Calculated properties

Co9NbTaTi (P4mm, no. 99), +2.4% isotropic strain within the (001) plane / DFT (PBEsol) / volume 12 Å3/atom
Ge3Si3N8 (P-6, no. 174), at 10 GPa / DFT (PBE) / ΔV/V0 -4.542 %
Ti2CoCu (P4/mmm) / BLYP (remark: doubtful: it includes the strain energy of another functional's geometry) / formation energy from the elements -0.2 eV per atom
Sc2YLaO6 (P4/mmm, no. 123) / DFT (PBEsol) / calculated band-gap energy 2.5 eV
rutile SnO2 (P42/mnm), +0.8% biaxial strain in the (001) plane / PBE+D3(BJ) / hole conductivity effective mass (directional harmonic mean) 1.458 m₀ / total energy per atom referenced to zero strain 1.180 meV per atom / direction-averaged in-plane stress σip (positive for tension) 2.170 GPa
TiGeO4 (Pmn21, no. 31) / RPBE / hole conductivity effective mass (directional harmonic mean) 1.795 m₀
GeSiS4 (I-4), +3% uniaxial strain along [001], other dimensions held / PET-OMat-S (machine-learned potential) (remark: without LO-TO splitting) / ω_max(Γ) 498 1/cm
Zr2PbBaO6 (Amm2, no. 38) / BLYP / hole conductivity effective mass (directional harmonic mean) 0.863 m₀
Li8GeO6 (R-3), +0.8% biaxial strain in the (0001) plane / GLLB-SC / effective mass of electrons 0.73 m₀
Nb2Pd3S8 (Pbam, no. 55) / PET-OMat-S (machine-learned potential) / volume 22 Å3/atom
AlLiS2 (R-3m, no. 166) / optB88-vdW / volume 16 Å3/atom
AlLaO3 (Imma, no. 74), +3.38% shear, axes [100] and [010] / AM05 / total energy per atom referenced to zero strain 4.948 meV per atom / shear stress component 4.708 GPa